Computed values

Compound	Space group	Theory	Formation energy from the elements [eV/atom]
Co1 Cs2 F6	Fm-3m, cubic	r²SCAN+U	-2.52
B6 Ta2 Y1	P6/mmm, hexagonal	GGA-PBE	-0.72